| compound | space group | case | functional | result |
|---|---|---|---|---|
| SrCa₅S₆ | C2/m, no. 12 | Sr-on-Ca antisite, 4g site at (0, 0.33, 0), under growth conditions most favorable to the defect | r2SCAN with HSE06 band edges | defect formation energy with EF halfway between the VBM and CBM 0.09 eV |
| FeTaTe₃ | P2₁/m, no. 11 | - | r2SCAN+rVV10 | layer height h from lowest to highest nucleus 4.56 Å; interlayer spacing in the crystal 6.96 Å; shortest interlayer contact 3.82 Å |
| cubic Sc₂O₃ | - | C replacing O | r2SCAN with HSE06 band edges | number of singly occupied orbitals in the -2 charge state 0.00 |
| Ge | - | F at an interstitial site | DFT (r2SCAN) | (+/-) transition level above the valence band -0.09 eV |
| YbCuGa₃ | C2/m, no. 12 | (112) face, terminated by Cu over Ga | DFT (r2SCAN) | vacuum work function 4.06 eV |
| Ca2Ni0.75Co0.25WO6 | P21/c | random alloy | r2SCAN+U | avg. NN spacing (Ni–O) 2.07 Å; avg. NN spacing (Co–O) 2.09 Å |
| Ba₂Mg(BO₃)₂ | R3̄m, no. 166 | O vacancy | hybrid DFT (HSE06) | (-/2-) double acceptor level above the valence band 5.36 eV; (-/2-) double acceptor level below the conduction band 1.25 eV |
| 4H-SiC | - | complex formed by F replacing C and vanadium replacing Si | hybrid DFT (HSE06) | (3+/2+) triple donor level above the valence band 0.30 eV; (3+/2+) triple donor level below the conduction band 2.84 eV; (2+/0) transition level above the valence band 1.55 eV; (2+/0) transition level below the conduction band 1.59 eV; (0/-) acceptor level above the valence band 2.53 eV; (0/-) acceptor level below the conduction band 0.61 eV |